First-principles data

cubic double perovskite UZnBa$_{2}$O$_{6}$ by r2SCAN => formation energy -3.02 eV/atom
Ru$_{2}$Sc$_{4}$CsTe(001) surface in #129 by PBE => γ$_{surf}$ 0.19 J/m^2
Ac$_{2}$SbTe in #166 by r2SCAN => ρ 7.57 g/cm3, energy relative to competing phases -6 meV atom⁻¹, atomisation energy per atom 4.65 eV/atom, DOS at the Fermi level 0.41 per eV per atom
CuLaC(102) surface in #131 by r2SCAN => γ$_{surf}$ 1.28 J/m^2
Ti$_{5}$CN$_{7}$ in #47 by r2SCAN => net spin moment 0.00 Bohr magnetons per atom
crystal of CuScO$_{2}$ grown at anion share 0.6, copper share 1 and a temperature of 950 °C, with calcium doping of 10^20.4 per cm³ by HSE06 defect energies in mass-action equilibrium => log10 hole carrier concentration (cm-3) 19.49, dopant supersaturation 0.286 eV
ScRu3Pd3P4 in P-6 by r2SCAN => volume per atom 14.3 Å³/atom
Si$_{4}$BC$_{4}$P(0001) surface in #156 by r2SCAN (remark: may be polar) => γ$_{surf}$ 3.28 J/m^2
Ga$_{3}$NiLa in #107 by r2SCAN => volume per atom 18.7 Å³/atom
Cu$_{2}$NpAs$_{2}$ in #164 by r2SCAN => formation energy -0.63 eV/atom
Li2PtSn in F-43m by r2SCAN => net spin moment 0.00 Bohr magnetons per atom
K2C2 in Immm by r2SCAN+rVV10 => ρ 1.65 g/cm3, atomisation energy per atom 4.17 eV/atom; vs measured: K2C2 (I41/acd): density 1.62 g/cm³ (X-ray)
TlInCl6 in C2/m by r2SCAN+rVV10 => calculated band gap 2.23 eV
NV⁻ center in diamond with 0.685% ¹³C under (−1.5, +1.5, 0)% strain by r2SCAN hyperfine tensors in a cluster-correlation expansion => T$_{2}$* 2.30 µs, T$_{2}$ 1.43 ms
10^18.05 cm⁻³ Be-doped BAs from growth at 900 °C and anion share 1 by HSE06 (33% exact exchange in cubic BN) defect energies in mass action => log10 hole carrier concentration (cm-3) 17.89, log₁₀ of the solute saturation concentration in cm⁻³ 18.97, dopant supersaturation -0.434 eV
AuPbBr$_{3}$ in #14 by HSE06 => calculated band gap 3.45 eV
Sb impurity in the Si(001) surface at H chemical potential Δμ = −0.47 eV by VASP (PBE) => specific surface energy 0.742 J/m^2, clearing chemical potential -0.947 eV, mean surface stress ⟨f⟩ 0.485 N/m, distance in Δμ to the closest phase boundary 0.35 eV, ΔE$_{seg}$ -1.50 eV
ReAl12 in Im-3, (100) surface by r2SCAN => vacuum work function 4.02 eV
Al$_{4}$La$_{3}$BaGe$_{2}$ in #38 by r2SCAN => ρ 4.91 g/cm3, atomisation energy per atom 4.24 eV/atom, DOS at the Fermi level 0.325 per eV per atom
HfPbF$_{8}$(100) surface in #38 by band alignment in G0W0 (on r2SCAN's bands) => ionization energy (G0W0) 13.49 eV, depth of the G0W0 conduction band minimum below the vacuum level at the most stable surface 8.69 eV
NbO$_{2}$Br in #11 by HSE06 => calculated lowest direct bandgap 2.82 eV
C15 Os$_{2}$La by PBE => ρ 14.80 g/cm3, energy relative to competing phases 62 meV atom⁻¹, atomisation energy per atom 7.03 eV/atom, DOS at the Fermi level 1.22 per eV per atom
beta-As2Te3 in R-3m by r2SCAN => net spin moment 0.00 Bohr magnetons per atom
Mg in Al12Ga24N36 by HSE06 level and multiphonon plus radiative capture, with detailed balance => T$_{peak}$ (DLTS) 156 K